DFT results

the study of a defect (r2SCAN, against HSE06's band edges) run on rhombohedral W3Y2O12 (space group R-3c, No. 167), point defect Cu_i finished: Cu_i formation energy (EF at midgap, elemental Cu reference) = 0.98 eV